Simulation summary

| crystal | space group | case | theory | remark | result |
|---|---|---|---|---|---|
| MnV4Se8 | F-43m | - | DFT-r2SCAN | - | effective density of valence states at 300 K 1e+20 per cm³; distance to the next valence band of its spin 0.00 eV; distance to the valence top of the other spin 0.59 eV |
| PdPt3S8 | R-3m | - | r²SCAN+rVV10 | - | hole mass (in the ab plane) 1.2 m_e; hole mass (along c) 2.3 m_e |
| Y2Cu3Ga | Imm2 | - | DFT-r2SCAN | - | interband ε2 (0.5 eV) 104; interband ε2 (0.75 eV) 60; interband ε2 (1 eV) 33; interband ε2 (1.25 eV) 22; interband ε2 (1.5 eV) 17; interband ε2 (2 eV) 9.6 |
| Sc4SbSe2 | Cmcm | - | DFT-r2SCAN | - | permittivity at 633 nm (ε1) -0.41; permittivity at 633 nm (ε2) 12 |
| C11H9N3O2S | P21 | - | r²SCAN+rVV10 | - | elastic constant (C44) 7.6 GPa; elastic constant (C55) 6.6 GPa; elastic constant (C66) 14.1 GPa; elastic constant (C15) -2.6 GPa; elastic constant (C25) 3.0 GPa; elastic constant (C35) -3.3 GPa |
| Cs2LiMoBr6 | Fm-3m | - | r²SCAN+U+rVV10 | - | volume 30.8 Å³/atom |
| C12H12N2O3S | P-1 | - | r²SCAN+rVV10 shifted to the HSE06 gap | - | refractive index at long wavelengths 1.80; electronic permittivity 3.25; refractive index at 589 nm 1.88; birefringence at long wavelengths 0.242; birefringence at 589 nm 0.313; onset of direct absorption at 1 per μm 2.46 eV |
| Cu3PS4 | Pmn21 | - | DFT-HSE06 | - | calculated band gap 2.24 eV |
| KRa2BiO5 | Immm | - | DFT-r2SCAN | - | nearest neighbours (Bi–O) 2.12 Å; nearest neighbours (Ra–O) 2.67 Å; nearest neighbours (K–O) 3.25 Å |
| Am(BH4)2 | Fdd2 | - | DFT-r2SCAN | - | energy above hull 0.0 meV/atom; cohesive energy 3.38 eV/atom; density 4.04 g/cm³; formation energy with spin-orbit coupling -0.332 eV/atom |
| CaEu2SbO6 | P21/c | - | DFT-r2SCAN | - | nearest neighbours (Sb–O) 1.98 Å; nearest neighbours (Ca–O) 2.28 Å; nearest neighbours (Eu–O) 2.37 Å |
| Sr2LaNi4Ga2 | C2/m | - | DFT-r2SCAN | - | elastic constant (C44) 34.3 GPa; elastic constant (C55) 18.7 GPa; elastic constant (C66) 20.0 GPa; elastic constant (C15) -14.9 GPa; elastic constant (C25) -4.5 GPa; elastic constant (C35) -0.1 GPa |
| C10H12N2O | P-1 | - | r²SCAN+rVV10 | - | mean electron effective mass 3.80 m_e |
| Gd2B5 | P21/c | - | DFT-r2SCAN | - | mean interband ε2 from 800 to 2500 nm 28 |
| Ce2Sm2C2I2Br3 | C2/m | - | r²SCAN+rVV10 | 4f levels left out | states at Fermi level with spin-orbit coupling 0.15 per eV per atom |
| Ga7Sn | I4/mmm | Sn-119 Mossbauer data | DFT-r2SCAN | - | isomer shift against CaSnO3 or SnO2 (Sn) 2.63 mm/s; quadrupole splitting (Sn) -0.73 mm/s; field gradient Vzz (Sn) 8.81 ×10²¹ V/m²; field gradient's asymmetry (Sn) 0.00 |